Calculated properties

Crystal; Symmetry; System; Theory; Remark; Result; experiment
tetragonal CrTa2B2; P4/mbm; -; r2SCAN meta-GGA; -; "shear modulus 224 GPa; Young's modulus 536 GPa"; -
rhombohedral PdNiF6(01-15); R-3; -; r2SCAN+U; -; surface energy 0.7 J/m²; -
BaLaSb; I4/mmm; -; r2SCAN meta-GGA; the magnetic order is undecided; magnetic moment 0.3 μB per atom; -
black P(010); -; -; r2SCAN meta-GGA; -; surface energy 0.1 J/m²; -
orthorhombic Pd2Sb(130); Cmc21; -; r2SCAN meta-GGA; -; work function 4.7 eV; -
Ti5FeCo6; Immm; -; r2SCAN meta-GGA; -; "shear modulus 95 GPa; Young's modulus 239 GPa"; -
rhombohedral ordered MgTe0.25Se0.75; R3m; -; Boltzmann equation in r2SCAN; -; "share of the lattice thermal conductivity that is tunnelling between modes at 300 K by the Boltzmann equation in r2SCAN 1.00 %; ratio of the best direction's lattice thermal conductivity to the worst's at 300 K by the Boltzmann equation in r2SCAN 1.60; lattice thermal conductivity in its worst direction at 300 K by the Boltzmann equation in r2SCAN 9.12 W/(m K); mean width of the phonons, as a share of their frequency, at 300 K by the Boltzmann equation in r2SCAN 0.80 %; mean lattice thermal conductivity in r2SCAN at 300 K 12.8 W/(m K)"; -
La3RuIn; Cmcm; -; r2SCAN meta-GGA; -; "shear modulus 14 GPa; Young's modulus 39 GPa"; -
tetragonal ordered GaSb0.5P0.5(110); P-4m2; -; r2SCAN meta-GGA; -; surface energy 0.8 J/m²; -
rhombohedral ZrMnO3; R-3; temperature: 300; Boltzmann equation in r2SCAN+U; -; "mean width of the phonons, as a share of their frequency, in r2SCAN+U at 300 K 2.7 %; share of the lattice thermal conductivity that is tunnelling between modes at 300 K by the Boltzmann equation in r2SCAN+U 6.17 %"; -
c-BP; -; -; r2SCAN meta-GGA; -; "share of the positive part of the expansion at 300 K that modes with a negative Grüneisen parameter cancel, by r2SCAN 0.00 %; mean linear thermal expansion at 300 K in the full quasi-harmonic approximation by r2SCAN 3.2 10⁻⁶/K; highest thermal expansion in any direction at 300 K by r2SCAN 3.1 10⁻⁶/K; lowest thermal expansion in any direction at 300 K by r2SCAN 3.1 10⁻⁶/K; thermal expansion along the least expanding axis at 300 K by r2SCAN 3.1 10⁻⁶/K"; linear thermal expansion coefficient = 3.65 10⁻⁶/K (zincblende)
inverse spinel Fe2MgO4; P4122; -; r2SCAN meta-GGA; -; calculated least direct gap 1.69 eV; -
Mn4RuAl5; P4/m; (110) surface; r2SCAN meta-GGA; -; work function 4.0 eV; -
orthorhombic Au2PdBa6; Pnnm; -; r2SCAN with the coupling to phonons; -; Sommerfeld coefficient γ in r2SCAN 16.47 mJ/(mol K²); -
trigonal ZnMg2O3; P-3m1; -; vdW-DF3-opt2; -; formation energy -2.4 eV per atom; -
trigonal Hf2CN4; P-3m1; -; r2SCAN meta-GGA; -; lattice thermal conductivity in its best direction at 300 K by the Boltzmann equation in r2SCAN 3.79 W/(m K); -
tetragonal Cu2CaO4; I41/a; -; r2SCAN+U+rVV10; -; bulk modulus 136 GPa; -
hexagonal Al6Zn3La2; P-62m; -; linear response in r2SCAN; -; electron-phonon coupling λ 0.28; -
tetragonal TbLiSb2; P4/nmm; -; r2SCAN meta-GGA; 4f moments left out; magnetic moment 0.0 μB per atom; -
tetragonal ordered Mg0.5Cd0.5SiP2; I-4; temperature: 600, carriers: electrons, doping: 19; r2SCAN meta-GGA; -; longitudinal modulus, as AMSET was given it 135 GPa; -
Ge3Te4; R3m; -; rev-vdW-DF2; -; "density 5.84 g/cm³; energy above competing phases 82 meV/atom; states at Fermi level 0.53 per eV per atom"; -
hexagonal HgTi2N; P63/mmc; -; the Boltzmann equation for a metal (r2SCAN, scaled by Ziman's formula, with PBEsol's spin-orbit correction); -; phonon-limited resistivity at 77 K by Ziman's formula in r2SCAN, with any correction for spin-orbit coupling 2.25 μΩ cm; -
IrSb2; P21/c; -; G₀W₀@r2SCAN, with spin-orbit coupling where it matters, at 300 K; -; density-of-states mass of the electrons by G0W0 2.42 mₑ; -
orthorhombic CrNi2Se4; Imma; -; r2SCAN meta-GGA; -; "density 6.15 g/cm³; energy above competing phases 23 meV/atom; cohesive energy 3.78 eV/atom; states at Fermi level 0.40 per eV per atom"; -